DFT results

When Ti3C2Sn MAX phase in P63/mmc is calculated with r²SCAN+SOC, the volume is 13.3 Å³/atom.
We ran GAM on HgZn3STe3 in P3m1 (+2.4% biaxial strain in the (10-10) plane, other dimensions held) and found that its computed VBM–CBM gap is 0.00 eV.
We ran GGA-PBEsol on MgAuZn in Pm (on the lattice of MgRhZn) and found that its DOS within ~0.2 eV of E_F is 0.233 states/eV per atom, its directionally averaged bare plasma frequency is 7.107 eV and its product of resistivity and electron mean free path, averaged over directions is 11.32 10⁻¹⁶ Ω m².
When Sr2BeAs2 in Cmc21 is calculated with GGA-PBEsol, the θ_D^el is 276.9 K.
We ran GGA-PBEsol on Rh2In2Sn in P-3m1 (-1.5% biaxial strain in the (0001) plane) and found that its DOS within ~0.2 eV of E_F is 0.414 states/eV per atom, its E(ε) − E(0) is 6.484 meV/atom and its mean in-plane stress σ_∥ (positive = tensile) is -3.686 GPa.
We ran LDA on YAlN2 in P3m1 and found that its volume is 13.8 Å³/atom.
We ran LDA on Sc3RhZn2 in P4/mmm and found that its DOS within ~0.4 eV of E_F is 0.745 states/eV per atom.
We ran r²SCAN on NaAlSeS in C2 and found that its largest normal-mode wavenumber at the simulation cell's Brillouin-zone center is 487.8 1/cm and its excess enthalpy over a mechanical mixture of C2/c NaAlSe2 and C2/c NaAlS2 is 5.828 meV/atom.
We ran r²SCAN on LaCu2Ga in R-3m and found that its computed VBM–CBM gap is 0.00 eV.
When Pb3CdS2Se2 in R3m is calculated with MS2 (remark: doubtful), the m_e* is 0.17 mₑ.
When Rh2PtCu3 in Amm2 (+4.5% shear, axes [100] and [010]) is calculated with r²SCAN+SOC, the DOS within ~0.2 eV of E_F is 1.068 states/eV per atom, the E(ε) − E(0) is 8.123 meV/atom and the shearing stress is 4.506 GPa.
We ran rVV10 on ZrSSe in P21/m (+1.5% (100) biaxial strain) and found that its lowest Γ-point phonon frequency excluding acoustic modes (imaginary reported as negative) is 59.56 1/cm.
We ran GGA-PBEsol on TiRh2Ga in I4/mmm (remark: doubtful) and found that its directionally averaged bare plasma frequency is 4.508 eV, its Drude ħω_p (ab-plane component) is 1.558 eV and its in-plane ρ_0 × λ (⊥ c) is 116.6 10⁻¹⁶ Ω m².
We ran PET-OMat-S (machine-learned potential) on Nb5Hf in C2/m and found that its lowest Γ-point phonon frequency excluding acoustic modes (imaginary reported as negative) is 92.12 1/cm.
We ran GGA-PBEsol on CdSc2O4 in Fd-3m (remark: doubtful) and found that its hole effective mass m_h* harmonically averaged over directions is 0.867 mₑ.
When Pb3O4 in P21/c (lattice parameters set to Sn3O4 values) is calculated with HSE, the computed VBM–CBM gap is 2.77 eV. Experiment gives Pb3O4 (P42/mbc) a band gap of 2.1 eV (n-type).